Task: estimate the DFT-LDA result for SnSi4CGe4 (space group R3m) (remark: doubtful).
Answer: density of states within about 0.2 eV of the Fermi energy 0.109 states/eV per atom

Task: estimate the SCAN result for ScVPSb (space group P63mc, no. 186) (external pressure of 20 GPa) (remark: doubtful).
Answer: density of states within about 0.2 eV of the Fermi energy 0.218 states/eV per atom

Q: What does GGA-PBEsol give for ordered CdS0.5Se0.5 (space group R-3m, no. 166)?
A: The density of states within about 0.2 eV of the Fermi energy is 0.231 states/eV per atom and the mean Fermi speed is 3.275 10⁵ m/s.

Task: estimate the GGA-PBE result for PbSrFeBiO6 (space group F-43m, no. 216) (external pressure of 9 GPa) (remark: not the ground state).
Answer: density of states within about 0.2 eV of the Fermi energy 0.245 states/eV per atom, electron spin polarization in an energy window around E_F -82.29 % and maximum site-projected spin moment 2.339 μB

Task: estimate the rSCAN result for NbAg (space group Pmma, no. 51).
Answer: density of states within about 0.2 eV of the Fermi energy 0.606 states/eV per atom and mean Fermi speed 5.037 10⁵ m/s

Q: What does GGA-PBEsol give for LaMg3 (space group Fm-3m, no. 225)?
A: The density of states within about 0.2 eV of the Fermi energy is 0.520 states/eV per atom, the mean Fermi speed is 5.412 10⁵ m/s, the intraband plasma frequency ω_p (isotropic average) is 4.075 eV and the orientation-averaged ρλ product is 16.63 10⁻¹⁶ Ω m².

Q: What does GGA-PBE give for ordered PtPdGe0.5Si1.5 (space group Pm, no. 6) (under biaxial strain of +1% in the (001) plane)?
A: The density of states within about 0.2 eV of the Fermi energy is 0.273 states/eV per atom, the E_strain is 1.745 meV/atom and the average in-plane stress (tensile positive) is 1.964 GPa.

Task: estimate the GGA-PBE result for a freestanding sheet of NbTe2.
Answer: density of states within about 0.2 eV of the Fermi energy 1.054 states/eV per atom and average in-plane Young's modulus Y_2D 53.78 N/m

Q: What does GGA-PBE give for ordered Hf0.5Zr0.5WCr (space group Imm2, no. 44)?
A: The density of states within about 0.2 eV of the Fermi energy is 0.530 states/eV per atom.

Q: What does AM05 give for Sr2ZrRuO6 (space group I4/m) (+3.6% uniaxial strain along [100])?
A: The density of states within about 0.2 eV of the Fermi energy is 0.287 states/eV per atom, the electron spin polarization in an energy window around E_F is -76.95 % and the maximum site-projected spin moment is 1.292 μB.

Task: estimate the GGA-PBE result for α-Ti (space group P63/mmc, no. 194) (under biaxial strain of +0.8% in the (0001) plane).
Answer: density of states within about 0.2 eV of the Fermi energy 1.087 states/eV per atom, E_strain 0.421 meV/atom and average in-plane stress (tensile positive) 1.576 GPa

Q: What does MS2 give for Ga3N2As (space group P3m1, no. 156) (under biaxial strain of -0.5% in the (0001) plane)?
A: The density of states within about 0.2 eV of the Fermi energy is 0.106 states/eV per atom.

Task: estimate the WC result for PbTiS3 (space group Pm-3m, no. 221).
Answer: density of states within about 0.2 eV of the Fermi energy 0.313 states/eV per atom

Task: estimate the r²SCAN result for Hf2Zr3C5 (space group R-3m) (on the lattice of Hf2Ta3C5).
Answer: density of states within about 0.2 eV of the Fermi energy 0.124 states/eV per atom

Q: What does MS2 give for rock-salt GaP (space group Fm-3m)?
A: The density of states within about 0.2 eV of the Fermi energy is 0.522 states/eV per atom, the mean Fermi speed is 8.018 10⁵ m/s and the E − E_ZB is 422.9 meV/atom.

Q: What does GGA-PBE give for Co3Cu3Al2 (space group R-3m, no. 166) (lattice fixed to that of Ru3Cu3Al2)?
A: The density of states within about 0.2 eV of the Fermi energy is 0.930 states/eV per atom, the electron spin polarization in an energy window around E_F is -63.25 % and the maximum site-projected spin moment is 1.929 μB.

Q: What does GGA-PBEsol give for fluorite PrO2 (space group Fm-3m, no. 225) (external pressure of 4 GPa)?
A: The density of states within about 0.2 eV of the Fermi energy is 2.547 states/eV per atom, the mean Fermi speed is 0.476 10⁵ m/s, the electron spin polarization in an energy window around E_F is 100 % and the maximum site-projected spin moment is 1.115 μB.
Experimentally, PrO2 (Fm-3m) at ambient pressure has an ordered moment of 0.6 μB (for Pr, low temperature, approximate value).

Q: What does RPBE give for Ga2BC2 (space group I4/mmm)?
A: The density of states within about 0.2 eV of the Fermi energy is 0.152 states/eV per atom.

Q: What does rSCAN give for TiCoNi2Al4 (space group Pm, no. 6)?
A: The density of states within about 0.2 eV of the Fermi energy is 0.517 states/eV per atom.

Task: estimate the GGA-PBEsol result for ordered Zr0.5Ti0.5Si2 (space group F222, no. 22).
Answer: density of states within about 0.2 eV of the Fermi energy 0.358 states/eV per atom

Q: What does revPBE give for PtCu2 (space group P-3m1, no. 164) (under biaxial strain of +1.5% in the (0001) plane)?
A: The density of states within about 0.2 eV of the Fermi energy is 0.398 states/eV per atom, the mean Fermi speed is 7.677 10⁵ m/s, the E_strain is 5.565 meV/atom and the average in-plane stress (tensile positive) is 4.112 GPa.

Task: estimate the PBE+D3(BJ)-ATM result for NbO2 (space group I41/amd, no. 141) (under biaxial strain of -0.5% in the (001) plane).
Answer: density of states within about 0.2 eV of the Fermi energy 0.241 states/eV per atom, E_strain 1.248 meV/atom and average in-plane stress (tensile positive) -3.599 GPa

Task: estimate the GGA-PBEsol result for LiCaPb2 (space group F-43m, no. 216) (lattice fixed to that of LiCaIn2).
Answer: density of states within about 0.2 eV of the Fermi energy 0.385 states/eV per atom and mean Fermi speed 6.109 10⁵ m/s

Q: What does rev-vdW-DF2 give for NbWS2Se2 (space group P-6m2, no. 187) (under biaxial strain of +3% in the (0001) plane)?
A: The density of states within about 0.2 eV of the Fermi energy is 0.460 states/eV per atom.

Task: estimate the LAK result for Pd4AuAgSn4 (space group Pm, no. 6).
Answer: density of states within about 0.2 eV of the Fermi energy 0.303 states/eV per atom

Task: estimate the rev-vdW-DF2 result for NbWVSi6 (space group Fmm2).
Answer: density of states within about 0.2 eV of the Fermi energy 0.322 states/eV per atom

Q: What does GGA-PBE give for a freestanding sheet of TiSnSe4 (biaxial strain ε_∥ = -1.6%) (remark: doubtful)?
A: The density of states within about 0.2 eV of the Fermi energy is 0.215 states/eV per atom.

Q: What does r²SCAN give for Rb2PdAgF6 (space group I4/mmm, no. 139) (-1% strain applied along the [001] axis)?
A: The density of states within about 0.2 eV of the Fermi energy is 0.358 states/eV per atom, the E_strain is 0.463 meV/atom and the uniaxial stress (tension positive) is -0.911 GPa.

Q: What does GGA-PBEsol give for RhPt (space group R-3m, no. 166) (under biaxial strain of +1.6% in the (0001) plane)?
A: The density of states within about 0.2 eV of the Fermi energy is 1.665 states/eV per atom, the mean Fermi speed is 4.293 10⁵ m/s and the average in-plane stress (tensile positive) is 7.457 GPa.

Q: What does GGA-PBEsol give for GaAlNSb (space group P3m1) (on the lattice of GaAlNAs)?
A: The density of states within about 0.2 eV of the Fermi energy is 0.307 states/eV per atom and the mean Fermi speed is 5.440 10⁵ m/s.

Task: estimate the GGA-PBE result for WMo2 (space group Fmmm).
Answer: density of states within about 0.2 eV of the Fermi energy 0.572 states/eV per atom and mean Fermi speed 7.306 10⁵ m/s

Task: estimate the r²SCAN result for Pt2Ni2GeSi3 (space group P4mm).
Answer: density of states within about 0.2 eV of the Fermi energy 0.257 states/eV per atom